Calculated properties

Calculations on Hf3ZrV4C6N2 (Pm) with HISS+SOC yield a computed Eg of 0.00 eV.